Compound & Space group & System & Functional & Remark & Result \\
\hline
amorphous In-Zn-O with In:Zn = 2:1 & - & O atom (bonded to 4 In; 2.87 Å from the defect) at an O vacancy holding two H (charge +2; as one H on metal and a hydroxyl; the missing O was bonded to 1 In and 2 Zn; nearest metals Zn at 1.7 Å, In at 2.1 Å, Zn at 2.5 Å, In at 3.4 Å and In at 3.5 Å) & HSE06 on r²SCAN geometries & such values missed their lab check; a learned potential made the glass & ¹⁷O QCC (C_Q) 1.81 MHz \\
amorphous In-Ga-Zn-O (In:Ga:Zn = 1:3:6) & - & O atom (neighbours Zn at 1.97 Å (which has 4 O), Zn at 2.04 Å (4 O), In at 2.09 Å (5 O), In at 2.33 Å (6 O); 2.45 Å from the defect) at an O vacancy (charge 0; the missing O was bonded to 1 Ga and 3 Zn; nearest metals Ga at 1.4 Å, Zn at 1.7 Å, Zn at 1.8 Å, Zn at 2.5 Å and Zn at 3.5 Å) & r²SCAN with half a core hole & such values missed their lab check; a learned potential made the glass & O K-edge onset energy relative to that of the same atom in the defect-free cell -0.02 eV; O K-edge NEXAFS centroid shift referenced to the same atom without the defect 0.03 eV \\
amorphous Ga-Zn oxide (Ga:Zn = 1:1) & - & Ga atom (bonded to 4 O; 3.06 Å from the defect) at an O vacancy (charge +2; the missing O was bonded to 1 Ga and 2 Zn; nearest metals Zn at 2.5 Å, Zn at 2.5 Å, Ga at 2.8 Å, Ga at 3.1 Å and Ga at 3.4 Å) & HSE06 on r²SCAN geometries & such values missed their lab check; a learned potential made the glass; includes a lasting rearrangement of the glass & ⁷¹Ga quadrupole coupling constant (C_Q) -19.4 MHz \\
HfO$_2$ & Pca2$_1$, orthorhombic & vacant hafnium site complexed with the hydrogen interstitial, charge -1, C1 symmetry, atom: the defect's O, with 1 O and 3 Hf as neighbours & r2SCAN & - & ω$_E$ (stiffest axis, all other atoms clamped) 646 1/cm; ν̃_E (intermediate-stiffness axis, all other atoms fixed) 515 1/cm; ν̃_E (softest axis, all other atoms fixed) 292 1/cm \\
Al$_8$SbAs$_7$ & F$\bar{4}$3m, cubic & substitutional lanthanum impurity at the aluminum site, ordered-alloy host, Wyckoff position 16e, coordinated by 4 As atoms (mean bond length 2.48 Å), elemental reservoirs & HSE06 & a lower state may be missing; a hybrid suits this metal reservoir poorly; not checked against measurements & E$_{form}$ (E$_F$ at midgap) -0.13 eV; equilibrium charge state for a mid-gap Fermi level 0.00 e; formation energy at the VBM for charge state 0 -0.13 eV \\
(110)-oriented GaP surface, otherwise free of adsorbates & - & reaction CH3* → CH2* + H* (decomposition of an adsorbed fragment; the group's H moves to a surface P atom that is three or more bonds from its site, and its C atom bonds to a surface Ga atom that is two bonds from its site) at two bonded surface atoms (Ga-CH3 and P-H), 1.25 nm² supercell & transition-state theory on rev-vdW-DF2//r²SCAN+rVV10 & r2SCAN+rVV10 missed its lab check on barriers & log₁₀[k(400 °C)/s⁻¹] for the barrier-crossing step -7.5; log₁₀[k(550 °C)/s⁻¹] for the barrier-crossing step -3.9; log₁₀[k(700 °C)/s⁻¹] for the barrier-crossing step -1.4 \\
NCO⁻ loss from La(NCO)$_3$⁻ to form La(NCO)$_2$ in the gas phase & - & - & ωB97M-V//ωB97X-D3(BJ) & not checked against measurements & D(0 K) 3.31 eV \\
hexagonal GaN & - & substitutional beryllium impurity at the gallium site complexed with a vacant nitrogen site, q = 0 & r2SCAN & such values missed their lab check & ΔE$_B$(N 1s) relative to the perfect crystal (initial state, mean of 3 atoms 2.2 Å from the defect centre) -0.30 eV; initial-state N 1s BE shift vs. pristine bulk (one atom, 3.3 Å from defect center) 0.11 eV; ΔE$_B$(N 1s) relative to the perfect crystal (initial state, mean of 4 atoms 3.4 Å from the defect centre) 0.11 eV; initial-state N 1s BE shift vs. pristine bulk (one atom, 4.0 Å from defect center) -0.10 eV \\
(101) facet of SiO$_2$ (α-cristobalite) terminated by NH$_2$ at an areal density of 4.9 nm⁻² & - & band of the N-C stretch of CH2 bonded to C and N (mixed with the N-C stretch of CH3 bonded to N; 2 modes per cell) at the reacting site after the step N-H* + Hf(NEtMe)4 → N-Hf(NEtMe)3* + HNEtMe, cell area 1.6 nm² & PBEsol & such values missed their lab check in r2SCAN+rVV10; one of several forms of this termination; the product may have lower forms & harmonic band position averaged over modes with intensities as weights 1163 1/cm \\
SiH$_4$ adsorbed on silicon-terminated RhSi(011) with the MnP structure (lattice axes b < a < c) and a precoverage of 12.6 Si per nm² & - & surface cell area 1.58 nm² & optB88-vdW//rev-vdW-DF2 & the same calculation in rev-vdW-DF2 missed its lab check on clean surfaces; the search may have missed a lower arrangement of the layer; it binds differently on the clean surface & ΔE$_{ads}$ relative to the clean surface (positive = weaker adsorption) 0.05 eV \\
amorphous In-Ga-Zn-O (In:Ga:Zn = 3:2:1) & - & In atom (bonded to 6 O; 3.94 Å from the defect) at interstitial H (charge -1; as a hydroxyl; nearest metals Ga at 2.3 Å, Ga at 2.5 Å, In at 2.6 Å, In at 3.1 Å and In at 3.2 Å) & r2SCAN & not checked against measurements; a learned potential made the glass; metals trap two of the electrons, and in HSE06 such forms are almost never as stable as charge +1; includes a lasting rearrangement of the glass; without the cell's charged background, about 0.2 eV higher per unit of positive charge; with the core hole its sign may differ & initial-state In 1s core-level shift (CLS) from the mean In binding energy in the defect-free film -0.37 eV; initial-state chemical shift of the In 1s XPS binding energy from the same atom's defect-free value -0.38 eV \\
CO$_2$ dissociation to CO + O on Ru(10$\bar{1}$5) with 8.9 preadsorbed CO per nm² & - & surface cell area 1.35 nm² & optB88-vdW//rev-vdW-DF2 & the same calculation in rev-vdW-DF2 missed its lab check on clean surfaces' barriers; the layer rearranges into a higher form than its reference, and a lower one may exist; the search may have missed a lower arrangement of the layer & intrinsic activation energy of the surface step, from the adsorbed reactant 0.71 eV; E$_a$ of the reverse step, with the products adsorbed apart as the reference 1.03 eV; transition-state destabilization relative to the clean surface, both energies referenced to the gas (positive = less stable) 0.94 eV \\
amorphous Ga-Zn oxide (Ga:Zn = 5:1) & - & O atom (bonded to 4 Ga; 3.43 Å from the defect) at interstitial H (charge +1; as a hydroxyl; nearest metals Ga at 2.3 Å, Ga at 2.8 Å, Ga at 2.9 Å, Zn at 2.9 Å and Ga at 3.1 Å) & r2SCAN & such values missed their lab check; a learned potential made the glass & ¹⁷O QCC (C_Q) 3.74 MHz; electric-field-gradient (EFG) asymmetry η 0.74 \\
BeO & P6$_3$mc, hexagonal & wurtzite-type, sheared along [2$\bar{1}$$\bar{1}$0] on (0001) with the remaining stresses relaxed to zero & RPBE & not checked against measurements & shear strain (engineering) at peak stress 31.5 % \\
clean (0001) surface of β-Si$_3$N$_4$ & - & reacted Cl2 (split into 2 × Cl (on Si)), surface concentration Γ = 0.67 nm⁻² & r²SCAN on r²SCAN+rVV10 geometries & the surface is metastable, as it has a lower form; other products may be lower & change in the vacuum energy level from the adsorbate-free to the adsorbate-covered surface 0.23 eV \\
Ga$_2$Te$_3$ bilayer of the α-In$_2$Se$_3$ type, fourfold side down over fourfold side up, going from AcBbA BcCaB to AcBbA CaAbC stacking by sliding & - & stacking sequence read from the bottom up, capital letters denote anions & LDA & not checked against measurements; rough, as the gap is nearly or fully closed; a layer's own planes slip at some shifts, so it may keep its form only by symmetry & shift in the vacuum electrostatic potential step, Δ(V$_{above}$ − V$_{below}$) -11.4 mV; switchable P_2D (half the absolute change in vertical dipole per area) 0.051 pC/m \\